DFT results

Task: estimate the DFT (LDA) result for Ta2PdSi2 (tantalum palladium silicide) (space group Immm, No. 71).
Answer: D(E) averaged from about 0.2 eV below to about 0.2 eV above EF 0.292 states/eV per atom

Q: What does DFT (r2SCAN) give for MgAl2HfO6 (magnesium aluminum hafnium oxide) (space group R3, No. 146)?
A: The calculated VBM–CBM gap is 5.86 eV.